Simulation summary

Dy4RhCd [F-43m] by r2SCAN → L* (CIELAB colour) 78, colour parameter a* -3, CIE 1976 b* coordinate -4, colour coordinate C* (CIELAB) 5
CuBaSi2 [#59] by r2SCAN → L* (CIELAB colour) 74, colour parameter a* -4, CIE 1976 b* coordinate -3, colour coordinate C* (CIELAB) 5